Calculated properties

1. ordered Al1.5Ga0.5S3 (R3, rhombohedral): MACE-MPA-0 (machine-learned potential) lowest optical phonon at the zone centre (negative if imaginary) 98.97 cm⁻¹
2. Fe3In (Pm-3m, cubic), on the lattice of Pt3In: PET-OMat-S (machine-learned potential) lowest optical phonon at the zone centre (negative if imaginary) 57.35 cm⁻¹
3. NbMn2Al (Fm-3m, cubic), +1% biaxial strain in the (001) plane: DFT (PBE) density of states within about 0.2 eV of the Fermi level 0.766 states/eV per atom, mean Fermi velocity 2.258 10⁵ m/s, spin polarisation near the Fermi level -97.52 %, largest spin moment on one atom 1.188 μB, energy relative to the unstrained cell 2.370 meV/atom, mean in-plane stress, positive in tension 2.979 GPa
4. ZrTaB2 (P4/mmm): MACE-MPA-0 (machine-learned potential) lowest optical phonon at the zone centre (negative if imaginary) 137.8 cm⁻¹